According to PBEsol, AuBe2 [I4/mmm] has a net magnetization of 0.00 μB/atom.